DFT results

Within r2SCAN+rVV10, an isolated W adatom on Ta(110) with 25% Ge in the top layer (remark: this method missed its lab check on metal adatoms; the clean slab's structure differs between functionals; the added element's arrangement is assumed; one such structure, met by chance) is found to have an atomic adsorption energy with respect to the isolated atom, once incorporated into or reconstructing the surface of -6.876 eV.